At the DFT-PBE level, InNi2Sb (#4) shows a DOS within ~0.2 eV of E_F of 0.465 states/eV per atom.
According to PET-OMat-S (machine-learned potential), CrCuK4S4 (#23) ((001) in-plane biaxial strain of +2%, no out-of-plane cell relaxation) has an E_strained − E_unstrained of 3.593 meV/atom and an average in-plane normal stress (+ tensile, − compressive) of 1.030 GPa.
According to DFT (r2SCAN), CSiSnTa (#25) has a largest Ta–ligand distance in the first coordination shell of 3.108 angstrom.
According to PET-OMAD-S (machine-learned potential), N2TaTi (#187) has a wavenumber of the lowest-lying optical phonon at the Brillouin zone centre (negative if imaginary) of 188.8 cm^-1.